- reaction Al(iPr-amd)(CH3)* → Al(iPr-amd)* + CH3* on Al/Cu-terminated θ-CuAl2(101), iPr-amd: N,N'-diisopropylacetamidinate: rev-vdW-DF2 transition-state Al–C bond length for the bond being broken 2.53 angstrom, rigid-slab imaginary frequency at the first-order saddle point, given as a positive number 76 cm^-1, q_ads(TS), net Bader charge 0.35 e, zero-point vibrational energy correction to the forward reaction barrier -0.01 eV